Simulation summary

BaPd2In5 [Immm] was studied in DFT-r2SCAN, where its elastic stiffness constant C11 equals 97.0 GPa, its elastic stiffness constant C12 equals 48.0 GPa, its elastic stiffness constant C13 equals 29.7 GPa, its elastic stiffness constant C22 equals 114 GPa, its elastic stiffness constant C23 equals 50.8 GPa and its elastic stiffness constant C33 equals 93.2 GPa.
Within r2SCAN+U, SnW3(PO4)6 [P1] is found to have an elastic stiffness constant C44 of 63.5 GPa, an elastic stiffness constant C55 of 59.4 GPa, an elastic stiffness constant C66 of 47.1 GPa, an elastic stiffness constant C14 of -18.8 GPa, an elastic stiffness constant C15 of -9.3 GPa and an elastic stiffness constant C16 of 0.5 GPa.
YNi4Cd [F-43m] was studied in DFT-r2SCAN, where its elastic stiffness constant C11 equals 220 GPa, its elastic stiffness constant C12 equals 107 GPa and its elastic stiffness constant C44 equals 75.4 GPa.
Within DFT-r2SCAN, Ti3GaC [Pm-3m] is found to have an elastic stiffness constant C11 of 349 GPa, an elastic stiffness constant C12 of 71.8 GPa and an elastic stiffness constant C44 of 88.0 GPa.
Within DFT-r2SCAN, Ta2Nb2Mn [I4/mmm] is found to have an elastic stiffness constant C11 of 331 GPa, an elastic stiffness constant C12 of 156 GPa, an elastic stiffness constant C13 of 140 GPa, an elastic stiffness constant C33 of 300 GPa, an elastic stiffness constant C44 of 64.8 GPa and an elastic stiffness constant C66 of 54.7 GPa.
Ca3Au2Sb2 [C2/m] was studied in r2SCAN+rVV10, where its elastic stiffness constant C46 equals 0.0 GPa.
YFe2Ge2 [I4/mmm] was studied in DFT-r2SCAN, where its elastic stiffness constant C11 equals 173 GPa, its elastic stiffness constant C12 equals 94.0 GPa, its elastic stiffness constant C13 equals 72.5 GPa, its elastic stiffness constant C33 equals 194 GPa, its elastic stiffness constant C44 equals 57.0 GPa and its elastic stiffness constant C66 equals 83.4 GPa.
Within DFT-r2SCAN, Zr6PtO [P-1] is found to have an elastic stiffness constant C45 of 1.0 GPa, an elastic stiffness constant C46 of -2.6 GPa and an elastic stiffness constant C56 of 12.2 GPa.
Within DFT-r2SCAN, CaRuSi2 [P2_1/m] is found to have an elastic stiffness constant C46 of -5.9 GPa.
Within DFT-r2SCAN, PtAu2Zn4 [Cmmm] is found to have an elastic stiffness constant C44 of 23.6 GPa, an elastic stiffness constant C55 of 47.9 GPa and an elastic stiffness constant C66 of 61.1 GPa.
Sc5Rh6Cu [Immm] was studied in DFT-r2SCAN, where its elastic stiffness constant C44 equals 63.8 GPa, its elastic stiffness constant C55 equals 57.9 GPa and its elastic stiffness constant C66 equals 62.9 GPa.
Y3Rh2Cu [P-3m1] was studied in DFT-r2SCAN, where its elastic stiffness constant C11 equals 152 GPa, its elastic stiffness constant C12 equals 74.6 GPa, its elastic stiffness constant C13 equals 77.4 GPa, its elastic stiffness constant C33 equals 148 GPa, its elastic stiffness constant C44 equals 44.4 GPa and its elastic stiffness constant C14 equals 5.5 GPa.